Task: estimate the HSE06 result for orthorhombic magnesium titanate (Cmcm).
Answer: calculated lowest direct bandgap 3.734 eV
Experimentally, MgTiO3 (geikielite, R-3) has a band gap of 3.7 eV.

Task: estimate the WC result for BeZnSe2 (Pna21) (at 6 GPa).
Answer: calculated lowest direct bandgap 2.756 eV

Task: estimate the HSE06 result for tetragonal zinc molybdate (I4₁/a).
Answer: calculated lowest direct bandgap 3.261 eV
Experimentally, ZnMoO4 (wolframite, P2/c) has a band gap of 3.22 eV.

Task: estimate the QSGW result for trigonal scandium oxysulfide (P3̄m1) (-4.5% uniaxial strain parallel to [0001]).
Answer: calculated lowest direct bandgap 4.905 eV

Q: What does HSE06 give for orthorhombic ordered CaSe₀.₂₅Te₀.₇₅ (Cmmm)?
A: The calculated lowest direct bandgap is 2.326 eV.

Q: What does HSE06 give for rhombohedral calcium bismuth zirconium oxide (CaBi₂ZrO₆) (R3) (at 1.5 GPa)?
A: The calculated lowest direct bandgap is 4.399 eV.

Task: estimate the HSE06 result for monoclinic CuAlSTe (Cc) (+3% equibiaxial strain in (001), other strain components zero).
Answer: calculated lowest direct bandgap 2.202 eV

Task: estimate the HSE06 result for Mg2CdZnO4 (P4mm) (-1.5% biaxial strain in the (001) plane).
Answer: calculated lowest direct bandgap 3.357 eV